Calculated properties

Task: estimate the DFT (r2SCAN) result for V4Cr2Al3C3 [C2/c].
Answer: maximum spin moment within an atomic sphere 1.46 Bohr magnetons and relative energy of the lowest-lying non-altermagnetic spin structure (lowest altermagnet taken as zero) -120 meV per magnetic atom

Q: What does r2SCAN+rVV10 give for Ag2AuSiSe4 [I-42m]?
A: The 4d orbital population per Ag atom (occupied states) is 9.8, the centre of gravity of the occupied Ag 4d states with respect to the Fermi energy is -3.67 eV, the 5d orbital population per Au atom (occupied states) is 9.6, the centre of gravity of the occupied Au 5d states with respect to the Fermi energy is -3.52 eV, the 3p orbital population per Si atom (occupied states) is 2.3 and the 4p orbital population per Se atom (occupied states) is 4.6.

Task: estimate the DFT (r2SCAN) result for Ca₃Rh₂As₄ [C2/m].
Answer: average net Bader charge per Ca atom 1.41 e, average net Bader charge per Rh atom -0.49 e and average net Bader charge per As atom -0.81 e

Q: What does DFT (r2SCAN) give for Sc4COS2 [P2/m]?
A: The interband imaginary permittivity ε″ at 0.5 eV is 20, the interband imaginary permittivity ε″ at 0.75 eV is 16, the interband imaginary permittivity ε″ at 1 eV is 8.3, the interband imaginary permittivity ε″ at 1.25 eV is 9.0, the interband imaginary permittivity ε″ at 1.5 eV is 6.0 and the interband imaginary permittivity ε″ at 2 eV is 3.2.